{"compound": "O vacancy with added S near the amorphous SiO₂/amorphous InGaZnO₄ interface", "system": "d_int = 5.6 Å (in a-SiO₂, from interface #1)", "method": "r²SCAN", "remark": "one site in one model; a lower state of another sort isn't counted; includes a wider rearrangement of the stack; not checked against measurements", "E_bind of S (isolated-atom reference, positive = stable against loss of the atom), same charge +2 with and without the atom [eV]": 1.41, "S binding energy with E_F at the valence band edge of a-InGaZnO₄ (free-atom reference, positive = bound) [eV]": 1.41}